- InFe$_{3}$Ir$_{4}$O$_{14}$ (R$\bar{3}$m): DFT (r2SCAN) (remark: not the ground state; doubtful: the cell and its end members may not have kept one structure) energy of mixing ΔE$_{mix}$ (reference states: In$_{2}$Ir$_{2}$O$_{7}$ and Fe$_{2}$Ir$_{2}$O$_{7}$, both in space group Fd$\bar{3}$m) -3.237 meV atom⁻¹